Simulation summary

monoclinic YBi$_{2}$O$_{3}$Cl$_{3}$ (#11); HSE06; theoretical minimum vertical gap between the valence and conduction bands 4.46 eV
triclinic TaWO$_{5}$(ClO$_{2}$) (#2); r²SCAN+rVV10 (remark: without LO-TO splitting); highest Γ-point phonon frequency 1035 cm^-1
tetragonal RaSr$_{4}$ (#87); PBEsol; logarithmic average phonon frequency ω$_{log}$ 5.4 meV; λ$_{ep}$⟨(ħω)²⟩ 7 meV²
tetragonal CsSrF$_{3}$ (#140); r²SCAN+rVV10; theoretical bandgap energy 7.2 eV